{"compound": "non-crystalline In–Ga–Zn oxide with [In]:[Ga]:[Zn] = 2:1:3", "system": "Zn atom (bonded to 4 O at 1.92 to 2.03 Å), quenched structure 7, no defects", "method": "r²SCAN", "remark": "such values missed their lab check; a learned potential made the glass", "zinc-67 quadrupolar coupling C_Q [MHz]": 24.1, "electric field gradient asymmetry parameter": 0.72}
{"compound": "non-crystalline In–Ga–Zn oxide with [In]:[Ga]:[Zn] = 1:3:6", "system": "Zn atom (with a share of the trapped electrons; neighbours O at 1.91, 1.96 and 2.48 Å; nearest metal Ga at 2.51 Å; 1.54 Å from the defect) at an O vacancy holding one H (charge -1; as H on metal; the missing O was bonded to 1 In, 1 Ga and 2 Zn; nearest metals Zn at 1.5 Å, Ga at 1.7 Å, Zn at 2.0 Å, In at 2.6 Å and Ga at 3.5 Å)", "method": "HSE06 on r²SCAN geometries", "remark": "such values missed their lab check; a learned potential made the glass; metals trap two of the electrons, and in HSE06 such forms are almost never as stable as charge +1", "zinc-67 quadrupolar coupling C_Q [MHz]": 39.1, "electric field gradient asymmetry parameter": 0.45}
{"compound": "non-crystalline In-Zn oxide of metal composition In:Zn = 1:5", "system": "Zn atom (neighbours O at 1.91, 1.93 and 2.02 Å; H at 1.71 Å; nearest metal Zn at 2.72 Å; 1.71 Å from the defect) at interstitial H (charge -1; as H on metal; nearest metals Zn at 1.7 Å, In at 1.9 Å, Zn at 2.7 Å, Zn at 2.8 Å and Zn at 3.0 Å)", "method": "LAK on r²SCAN geometries", "remark": "such values missed their lab check; a learned potential made the glass; usually not the lowest form at this charge; includes a lasting rearrangement of the glass", "zinc-67 quadrupolar coupling C_Q [MHz]": -22.5, "electric field gradient asymmetry parameter": 0.64}
{"compound": "amorphous Ga-Zn oxide (Ga:Zn = 1:5)", "system": "Zn atom (bonded to 3 O; to 4 O without the defect; 2.55 Å from the defect) at an O vacancy (charge +2; the missing O was bonded to 4 Zn; nearest metals Zn at 2.1 Å, Zn at 2.6 Å, Zn at 2.7 Å, Zn at 2.8 Å and Zn at 3.4 Å)", "method": "HSE06 on r²SCAN geometries", "remark": "such values missed their lab check; a learned potential made the glass", "zinc-67 quadrupolar coupling C_Q [MHz]": 48.8}
{"compound": "non-crystalline In-Zn oxide of metal composition In:Zn = 1:2", "system": "Zn atom (bonded to 5 O at 1.95 to 2.46 Å), quenched structure 4, no defects", "method": "HSE06 on r²SCAN geometries", "remark": "such values missed their lab check; a learned potential made the glass", "zinc-67 quadrupolar coupling C_Q [MHz]": -17.6}
{"compound": "amorphous In-Ga-Zn oxide (In:Ga:Zn = 1:1:2)", "system": "Zn atom (bonded to 4 O; 3.94 Å from the defect) at interstitial H (charge -1; as a hydroxyl; nearest metals Zn at 2.5 Å, Zn at 2.5 Å, Zn at 2.7 Å, Ga at 2.8 Å and In at 3.1 Å)", "method": "r²SCAN", "remark": "such values missed their lab check; a learned potential made the glass; it may ionize in a larger cell; metals trap two of the electrons, and in HSE06 such forms are almost never as stable as charge +1; includes a lasting rearrangement of the glass", "zinc-67 quadrupolar coupling C_Q [MHz]": -19.7, "electric field gradient asymmetry parameter": 0.56}
{"compound": "a-InGaZnO4 obtained at a quenching rate of 3 K ps⁻¹", "system": "Zn atom (bonded to 4 O; 3.65 Å from the defect) at an O vacancy with one H 2.4 Å away (charge -1; as H on metal; the missing O was bonded to 2 Ga and 1 Zn; the metals nearest to the vacant site are Zn at 1.4 Å, Ga at 1.4 Å, Ga at 2.0 Å, Zn at 3.4 Å and Zn at 3.7 Å)", "method": "r²SCAN", "remark": "such values missed their lab check; a learned potential made the glass; it may ionize in a larger cell; metals trap two of the electrons, and in HSE06 such forms are almost never as stable as charge +1", "zinc-67 quadrupolar coupling C_Q [MHz]": 27.6, "electric field gradient asymmetry parameter": 0.82}
{"compound": "non-crystalline Ga-Zn oxide of metal composition Ga:Zn = 1:2", "system": "Zn atom (bonded to 3 O; to 4 O without the defect; 2.66 Å from the defect) at an O vacancy holding one H (charge +1; as H on metal; the missing O was bonded to 4 Zn; nearest metals Zn at 1.7 Å, Zn at 2.0 Å, Zn at 2.2 Å, Zn at 2.7 Å and Zn at 3.2 Å)", "method": "r²SCAN", "remark": "such values missed their lab check; a learned potential made the glass", "zinc-67 quadrupolar coupling C_Q [MHz]": 41.6, "electric field gradient asymmetry parameter": 0.81}
{"compound": "amorphous In-Zn oxide (In:Zn = 1:3)", "system": "Zn atom (bonded to 4 O; 3.47 Å from the defect) at interstitial H (charge +1; as a hydroxyl; nearest metals Zn at 2.3 Å, Zn at 2.4 Å, Zn at 2.5 Å, Zn at 2.8 Å and In at 3.3 Å)", "method": "LAK on r²SCAN geometries", "remark": "such values missed their lab check; a learned potential made the glass; includes a lasting rearrangement of the glass", "zinc-67 quadrupolar coupling C_Q [MHz]": 26.3}
{"compound": "non-crystalline Ga-Zn oxide of metal composition Ga:Zn = 1:1", "system": "Zn atom (bonded to 4 O; 3.44 Å from the defect) (the lower in coupling of 2 such) at an O vacancy holding two H (charge +2; as one H on metal and a hydroxyl; the missing O was bonded to 2 Ga and 1 Zn; nearest metals Zn at 1.7 Å, Ga at 1.8 Å, Ga at 3.0 Å, Ga at 3.1 Å and Ga at 3.6 Å)", "method": "r²SCAN", "remark": "such values missed their lab check; a learned potential made the glass; includes a lasting rearrangement of the glass", "zinc-67 quadrupolar coupling C_Q [MHz]": 19.8, "electric field gradient asymmetry parameter": 0.56}
{"compound": "non-crystalline In-Zn oxide of metal composition In:Zn = 2:1", "system": "Zn atom (bonded to 4 O; 3.69 Å from the defect) at an O vacancy holding one H (charge -1; as H on metal; the missing O was bonded to 3 In; nearest metals In at 1.8 Å, In at 2.0 Å, In at 3.0 Å, In at 3.5 Å and Zn at 3.5 Å)", "method": "HSE06 on r²SCAN geometries", "remark": "such values missed their lab check; a learned potential made the glass; it may ionize in a larger cell; metals trap two of the electrons, and in HSE06 such forms are almost never as stable as charge +1; includes a lasting rearrangement of the glass", "zinc-67 quadrupolar coupling C_Q [MHz]": -30.6}
{"compound": "non-crystalline Ga-Zn oxide of metal composition Ga:Zn = 2:1", "system": "Zn atom (bonded to 4 O; 3.42 Å from the defect) at an O vacancy (charge 0; the missing O was bonded to 3 Ga; nearest metals Ga at 1.4 Å, Ga at 1.6 Å, Ga at 2.0 Å, Zn at 3.4 Å and Ga at 3.5 Å)", "method": "r²SCAN", "remark": "such values missed their lab check; a learned potential made the glass; the sign means little, as η is near 1", "zinc-67 quadrupolar coupling C_Q [MHz]": -19.5, "electric field gradient asymmetry parameter": 0.94}